Simulation summary

A complex of a Zn atom occupying a Ga lattice site and interstitial Li in zinc-blende GaAs (F-43m, cubic) (q = 0, C2v) was studied in HSE06 at r2SCAN's lattice, where its mean distance from Li to 4 As neighbours (for the defect's Li, 64-site cell, one k-point) equals 2.494 Å.